Formula; Case; Method; Remark; TS energy vs. gas-phase reactant [eV]
NH3(ads) → NH2(ads) + H(ads) on Mo(110) at a CO precoverage of 7.1 nm⁻²; in-plane cell area 1.12 nm²; r2SCAN+rVV10//rev-vdW-DF2; "the same calculation in rev-vdW-DF2 missed its lab check on clean surfaces' barriers; the layer rearranges into a higher form than its reference, and a lower one may exist; any barrier to entering the layer is left out"; -0.54
reaction AlH3(N(CH3)3)* → AlH3* + N(CH3)3* on Ir(111) precovered with 11.6 Al per nm²; in-plane cell area 1.03 nm²; RPBE//rev-vdW-DF2; "the barrier may be too high, as the path starts above the reactants' lowest state; the saddle has no imaginary mode on a rigid slab; the search may have missed a lower arrangement of the layer"; -0.13